Calculated properties

Within r2SCAN, AlGa2AgGd (I-4m2) is found to have a density of states within about 0.2 eV of the Fermi level of 0.219 states/eV per atom, a spin polarisation near the Fermi level of -4.73 %, a shear modulus (Hill average) of 55.51 GPa, a Young's modulus (Hill average) of 137.9 GPa, an elastic constant C11 of 152.1 GPa and an elastic constant C12 of 47.56 GPa.
AlAg2La3 (P-3m1) was studied in RPA@r2SCAN, where its formation energy equals -0.26 eV per atom.
Within HSE06, Pt2RhCu3 (P4/mmm) is found to have a magnetic moment of 0.25 μB per atom.
AgLi4NI2 (Immm) was studied in PBEsol, where its shear modulus (Hill average) equals 14.08 GPa, its Young's modulus (Hill average) equals 36.40 GPa, its Poisson's ratio (Hill average) equals 0.293, its longitudinal speed of sound in a polycrystal equals 3.431 km/s and its transverse speed of sound in a polycrystal equals 1.857 km/s.